Hg4Mg3S5Se2 [R3m]
functional: MACE-MPA-0 (machine-learned potential)
elastic modulus C44: 14.13 GPa
Poisson's ratio (Voigt–Reuss–Hill average): 0.347
longitudinal sound velocity vl (polycrystalline): 3.621 km/s
aggregate shear-wave velocity VS: 1.754 km/s
Debye temperature (elastic): 196.5 K

Pb3Si5 [I-42m]
functional: HSE06
elastic modulus C44: 50.67 GPa
Poisson's ratio (Voigt–Reuss–Hill average): 0.223
longitudinal sound velocity vl (polycrystalline): 4.376 km/s
aggregate shear-wave velocity VS: 2.614 km/s
Debye temperature (elastic): 288.2 K

CdO2Sr [R-3m]
functional: PET-OMAD-S (machine-learned potential)
elastic modulus C44: 44.79 GPa
Poisson's ratio (Voigt–Reuss–Hill average): 0.325
longitudinal sound velocity vl (polycrystalline): 5.013 km/s
aggregate shear-wave velocity VS: 2.554 km/s
Debye temperature (elastic): 348.6 K

Cu2Ga2Y [I4/mmm]
functional: MACE-MPA-0 (machine-learned potential)
elastic modulus C44: 53.01 GPa
Poisson's ratio (Voigt–Reuss–Hill average): 0.321
longitudinal sound velocity vl (polycrystalline): 4.503 km/s
aggregate shear-wave velocity VS: 2.314 km/s
Debye temperature (elastic): 298.0 K

As6In7Sb [R3m]
functional: PET-OMAD-S+D3(BJ) (machine-learned potential)
elastic modulus C44: 20.81 GPa
Poisson's ratio (Voigt–Reuss–Hill average): 0.317
Vickers hardness predicted by an empirical model: 3.581 GPa
longitudinal sound velocity vl (polycrystalline): 3.907 km/s
aggregate shear-wave velocity VS: 2.025 km/s
Debye temperature (elastic): 221.7 K

C2Mo3N2Ti [P-3m1]
functional: MACE-MPA-0 (machine-learned potential)
elastic modulus C44: 76.59 GPa
Poisson's ratio (Voigt–Reuss–Hill average): 0.349
longitudinal sound velocity vl (polycrystalline): 7.914 km/s
aggregate shear-wave velocity VS: 3.808 km/s
Debye temperature (elastic): 584.8 K

LaPd2Ga [P63/mmc]
functional: MACE-MPA-0 (machine-learned potential)
elastic modulus C44: 28.64 GPa
Poisson's ratio (Voigt–Reuss–Hill average): 0.316
longitudinal sound velocity vl (polycrystalline): 3.694 km/s
aggregate shear-wave velocity VS: 1.915 km/s
Debye temperature (elastic): 231.0 K

C6Hf3NbTa2 [P-3m1]
functional: PET-OMAD-S (machine-learned potential)
elastic modulus C44: 204.8 GPa
Poisson's ratio (Voigt–Reuss–Hill average): 0.238
longitudinal sound velocity vl (polycrystalline): 6.168 km/s
aggregate shear-wave velocity VS: 3.615 km/s
Debye temperature (elastic): 528.3 K

LiPdSnY [F-43m]
functional: PBEsol
elastic modulus C44: 69.30 GPa
Poisson's ratio (Voigt–Reuss–Hill average): 0.262
longitudinal sound velocity vl (polycrystalline): 4.733 km/s
aggregate shear-wave velocity VS: 2.689 km/s
Debye temperature (elastic): 337.3 K

NiPd3Ru4Si4 [I-42m]
functional: PET-OMat-S (machine-learned potential)
remark: doubtful: the cell is unstable against strain in DFT
elastic modulus C44: 38.67 GPa
Poisson's ratio (Voigt–Reuss–Hill average): 0.406
longitudinal sound velocity vl (polycrystalline): 5.127 km/s
aggregate shear-wave velocity VS: 2.035 km/s
Debye temperature (elastic): 285.3 K

As10Cu4Sn [R3m]
functional: PBEsol
elastic modulus C44: 27.28 GPa
Poisson's ratio (Voigt–Reuss–Hill average): 0.141
longitudinal sound velocity vl (polycrystalline): 3.475 km/s
aggregate shear-wave velocity VS: 2.246 km/s
Debye temperature (elastic): 265.3 K

AuO2Y2 [I4/mmm]
functional: MACE-MPA-0 (machine-learned potential)
elastic modulus C44: 3.52 GPa
Poisson's ratio (Voigt–Reuss–Hill average): 0.381
longitudinal sound velocity vl (polycrystalline): 3.757 km/s
aggregate shear-wave velocity VS: 1.646 km/s
Debye temperature (elastic): 209.0 K

AsBeNa [P-6m2]
functional: PET-MAD-S 1.6 (machine-learned potential)
elastic modulus C44: 13.90 GPa
Poisson's ratio (Voigt–Reuss–Hill average): 0.203

AsIrLaO [P4/nmm]
functional: MACE-MPA-0 (machine-learned potential)
elastic modulus C44: 45.09 GPa
Poisson's ratio (Voigt–Reuss–Hill average): 0.301
longitudinal sound velocity vl (polycrystalline): 4.401 km/s
aggregate shear-wave velocity VS: 2.349 km/s
Debye temperature (elastic): 298.1 K

ordered CdS0.8Te0.2 [R3m]
functional: MACE-MPA-0 (machine-learned potential)
elastic modulus C44: 12.10 GPa
Poisson's ratio (Voigt–Reuss–Hill average): 0.363
longitudinal sound velocity vl (polycrystalline): 3.624 km/s
aggregate shear-wave velocity VS: 1.682 km/s
Debye temperature (elastic): 185.2 K

Mo2Si3C5 [R3m]
functional: SevenNet-l3i5 (machine-learned potential)
elastic modulus C44: 42.02 GPa
Poisson's ratio (Voigt–Reuss–Hill average): 0.350
longitudinal sound velocity vl (polycrystalline): 8.135 km/s
aggregate shear-wave velocity VS: 3.906 km/s
Debye temperature (elastic): 580.8 K